Computed values

intermetallic RuPdPtNi (space group Pmmm), same cell size and shape as RuCoPtNi by GGA-PBEsol -> net magnetization 0.0 μB per atom